Compound	Case	Method	Remark	Free energy of reaction ΔGr (T = 25 °C) [kJ mol⁻¹]
process CH3C(O)OOH + SiH(GeH3)(SiH3)2 → CH3COOH + SiH(SiH3)2(OGeH3) in the aqueous phase	1 mol dm⁻³ in pure water, undissociated forms, no explicit solvent	r²SCAN-D4/SMD//B3LYP-D4	checked against only a few measurements	-386.9
process Cl2 + Ga(OH)2(AsH2)(H2O) → AsH2Cl + GaCl(OH)2(H2O) in the aqueous phase	1 mol dm⁻³ in pure water, undissociated forms, no explicit solvent	DLPNO-CCSD(T)/CBS//B3LYP-D4 plus ωB97M-V/SMD solvation	checked against only a few measurements	-276.3
process HCl + Si(OH)3(NHSiH3) → SiH3(NH2) + SiCl(OH)3 in the aqueous phase	1 mol dm⁻³ in pure water, undissociated forms, no explicit solvent	ωB97M-V/C-PCM//B3LYP-D4	checked against only a few measurements	-26.3
the aqueous reaction HF + SiH2(GeH3)2 → SiHF(GeH3)2 + H2	undissociated molecules at 1 mol/L in pure water, no explicit solvent	LC-ωPBE-D3(BJ)/SMD//B3LYP-D4	checked against only a few measurements; the continuum hydrates HF too weakly	-71.3